Calculated properties

non-crystalline Ga-Zn oxide of metal composition Ga:Zn = 1:1, Ga atom (bonded to 4 O; 3.13 Å from the defect) at an O vacancy holding two H (charge 0; as two H on metals; the missing O was bonded to 2 Ga and 1 Zn; nearest metals Ga at 1.7 Å, Ga at 2.0 Å, Zn at 2.4 Å, Zn at 3.0 Å and Zn at 3.3 Å)
functional: r²SCAN
remark: such values missed their lab check; a learned potential made the glass
quadrupole coupling C_Q of ⁷¹Ga: -11.2 MHz
field-gradient asymmetry η: 0.73

amorphous In-Ga-Zn oxide (In:Ga:Zn = 3:2:1), Ga atom (bonded to 4 O; 2.37 Å from the defect) at interstitial H (charge -1; as H on metal; nearest metals In at 1.8 Å, Ga at 2.4 Å, Ga at 2.9 Å, In at 2.9 Å and Zn at 3.0 Å)
functional: HSE06 on r2SCAN geometries
remark: such values missed their lab check; a learned potential made the glass; usually not the lowest form at this charge
quadrupole coupling C_Q of ⁷¹Ga: -30.6 MHz